[DFT (LDA)] MgSc2Ga2 (space group P4/mbm, #127): DOS within ~0.4 eV of EF = 0.703 states/eV per atom
[DFT (LDA)] D023 hafnium trialuminide: DOS within ~0.4 eV of EF = 0.280 states/eV per atom
[DFT-PBE] rhombohedral Sb (space group R-3m), As substituting for Sb, 1 in 32 (remark: doubtful): DOS within ~0.4 eV of EF = 0.181 states/eV per atom
[DFT-PBE] Ti2NCl (space group P-6m2, #187): DOS within ~0.4 eV of EF = 0.597 states/eV per atom
[DFT-PBEsol] B2 ScCu (space group Pm-3m, #221): DOS within ~0.4 eV of EF = 0.812 states/eV per atom
[DFT-PBE] Ba2MgInGe2 (space group Pmm2, #25): DOS within ~0.4 eV of EF = 0.452 states/eV per atom
[DFT-PBE] Hf2TaSe6 (space group P-3m1): DOS within ~0.4 eV of EF = 0.263 states/eV per atom
[revTPSS] In2AlP3 (space group P-3m1, #164), neutral V_In, cell size N_atoms = 24: DOS within ~0.4 eV of EF = 0.531 states/eV per atom
[RPBE] BeTiCTe (space group R3m, #160): DOS within ~0.4 eV of EF = 0.591 states/eV per atom
[DFT (r2SCAN)] EuGe2-type calcium disilicide, neutral V_Ca, cell size N_atoms = 27: DOS within ~0.4 eV of EF = 0.198 states/eV per atom
[DFT-PBEsol] ThHfPd6 (space group P63/mmc, #194): DOS within ~0.4 eV of EF = 0.254 states/eV per atom, mixing enthalpy with respect to P63/mmc ThPd3 and P63/mmc HfPd3 = 31.14 meV atom⁻¹
[DFT (LDA)] Hf3TiN4 (space group Pm-3m, #221), neutral Ti_Hf, cell size N_atoms = 32: DOS within ~0.4 eV of EF = 0.362 states/eV per atom
[DFT (r2SCAN)] Ge3Si2C (space group P3m1, #156), neutral V_C, cell size N_atoms = 24: DOS within ~0.4 eV of EF = 0.138 states/eV per atom
[DFT (LDA)] Nb2CS2, Ta substituting for Nb in a sheet, 1 in 14 (remark: doubtful): DOS within ~0.4 eV of EF = 0.266 states/eV per atom
[DFT-PBEsol] Ba3SrCo4O12 (space group Pm, #6), Fe_Co (site 1 of 4), dopant: Fe, 12.5%: DOS within ~0.4 eV of EF = 0.398 states/eV per atom, spin polarization ratio near the Fermi energy = -71.67 %, net spin magnetic moment per cell = 9 μ_B, maximum site-projected spin moment = 1.800 μ_B
[DFT-PBEsol] TaTiNb2C2 (space group P3m1, #156), W_Ti (site 1 of 2), dopant: W, 16.7%: DOS within ~0.4 eV of EF = 0.539 states/eV per atom